orthorhombic CdPbOF₂ in Cmcm, #63 by r²SCAN+rVV10 → electrons per atom (filled shells, O 2p) 5.1, band centre from the valence band top (filled shells, O 2p) -2.04 eV, electrons per atom (filled shells, F 2p) 5.7, band centre from the valence band top (filled shells, F 2p) -3.73 eV
rhombohedral K₂Sr(SO₄)₂ (potassium strontium sulfate) in R3̄m, #166 by DFT-r2SCAN → electrons per atom (filled shells, K 3p) 6.0, band centre from the valence band top (filled shells, K 3p) -10.94 eV, electrons per atom (filled shells, S 3p) 1.2, band centre from the valence band top (filled shells, S 3p) -5.73 eV, electrons per atom (filled shells, O 2p) 5.0, band centre from the valence band top (filled shells, O 2p) -2.46 eV
orthorhombic Mo₃ScK₃O₁₂ in Pca2₁, #29 by DFT-r2SCAN → electrons per atom (filled shells, O 2p) 4.8, band centre from the valence band top (filled shells, O 2p) -1.57 eV
La5Pb3C in P63/mcm by DFT-r2SCAN → electrons per atom (filled shells, La 5d) 1.9, electrons per atom (filled shells, La 4f) 0.2, band centre from the Fermi level (filled shells, La 4f) -1.06 eV, electrons per atom (filled shells, Pb 6s) 1.5, band centre from the Fermi level (filled shells, Pb 6s) -8.18 eV, electrons per atom (filled shells, Pb 6p) 2.9
orthorhombic Bi₂AlLiCs₂ in Ibam, #72 by r²SCAN+rVV10 → electrons per atom (filled shells, Cs 5p) 5.9, band centre from the valence band top (filled shells, Cs 5p) -9.67 eV, electrons per atom (filled shells, Al 3p) 1.9, electrons per atom (filled shells, Bi 6s) 1.7, band centre from the valence band top (filled shells, Bi 6s) -10.23 eV, electrons per atom (filled shells, Bi 6p) 4.2
monoclinic Sn₂Ag₄Ba₃ in C2/m, #12 by DFT-r2SCAN → electrons per atom (filled shells, Sn 5p) 3.8, band centre from the Fermi level (filled shells, Sn 5p) -1.35 eV
monoclinic Pb₃SeS₂ in C2/c, #15 by r²SCAN+rVV10 → electrons per atom (filled shells, Pb 6s) 1.9, band centre from the valence band top (filled shells, Pb 6s) -7.50 eV, electrons per atom (filled shells, Pb 6p) 1.5, electrons per atom (filled shells, Se 4p) 4.6, band centre from the valence band top (filled shells, Se 4p) -2.56 eV, electrons per atom (filled shells, S 3p) 4.7
hexagonal Ni₂La₂I in P6̄m2, #187 by r²SCAN+rVV10 → electrons per atom (filled shells, La 5d) 2.3, band centre from the Fermi level (filled shells, La 5d) -2.34 eV, electrons per atom (filled shells, La 4f) 0.2, band centre from the Fermi level (filled shells, La 4f) -2.06 eV, electrons per atom (filled shells, Ni 3d) 8.8, band centre from the Fermi level (filled shells, Ni 3d) -2.00 eV
tetragonal Mn(BH₄)₂ (manganese borohydride) in I4₁/acd, #142 by DFT-r2SCAN → electrons per atom (filled shells, Mn 3d) 5.3, band centre from the valence band top (filled shells, Mn 3d) -1.82 eV, electrons per atom (filled shells, B 2p) 2.8, band centre from the valence band top (filled shells, B 2p) -2.77 eV, electrons per atom (filled shells, H 1s) 1.0, band centre from the valence band top (filled shells, H 1s) -4.01 eV
triclinic Mo₂KSbO₈ in P1̄, #2 by DFT-r2SCAN → electrons per atom (filled shells, Sb 5p) 1.4, band centre from the valence band top (filled shells, Sb 5p) -3.79 eV, electrons per atom (filled shells, O 2p) 4.8, band centre from the valence band top (filled shells, O 2p) -2.92 eV
orthorhombic ordered TiGe₁.₅Si₀.₅ in Pmma, #51 by DFT-r2SCAN → electrons per atom (filled shells, Ti 3d) 3.1, band centre from the Fermi level (filled shells, Ti 3d) -2.35 eV, electrons per atom (filled shells, Ge 4s) 1.4, band centre from the Fermi level (filled shells, Ge 4s) -9.33 eV, electrons per atom (filled shells, Ge 4p) 2.8, band centre from the Fermi level (filled shells, Ge 4p) -4.27 eV
Ba3Mn2Ge4O14 in C2 by r²SCAN+U → electrons per atom (filled shells, Ge 4p) 1.0, band centre from the valence band top (filled shells, Ge 4p) -5.08 eV, electrons per atom (filled shells, O 2p) 5.1, band centre from the valence band top (filled shells, O 2p) -3.27 eV
tetragonal Ga₄NiCo₃ in P4/mmm, #123 by DFT-r2SCAN → electrons per atom (filled shells, Ga 4p) 2.4, band centre from the Fermi level (filled shells, Ga 4p) -4.75 eV
orthorhombic SnPt₃Ba₃ in Cmcm, #63 by DFT-r2SCAN → electrons per atom (filled shells, Ba 5p) 6.0, band centre from the Fermi level (filled shells, Ba 5p) -13.91 eV, electrons per atom (filled shells, Pt 5d) 9.3, band centre from the Fermi level (filled shells, Pt 5d) -2.90 eV, electrons per atom (filled shells, Sn 5s) 1.6, band centre from the Fermi level (filled shells, Sn 5s) -7.37 eV
Ca4Sn3GeN8 in R-3m by DFT-r2SCAN → electrons per atom (filled shells, Sn 5s) 1.0, band centre from the valence band top (filled shells, Sn 5s) -7.57 eV, electrons per atom (filled shells, Sn 5p) 1.2, band centre from the valence band top (filled shells, Sn 5p) -3.21 eV, electrons per atom (filled shells, Ge 4s) 1.1, band centre from the valence band top (filled shells, Ge 4s) -8.40 eV
GdNiGe in Pnma by DFT-r2SCAN → electrons per atom (filled shells, Ge 4s) 1.4, band centre from the Fermi level (filled shells, Ge 4s) -8.81 eV, electrons per atom (filled shells, Ge 4p) 3.1, band centre from the Fermi level (filled shells, Ge 4p) -2.68 eV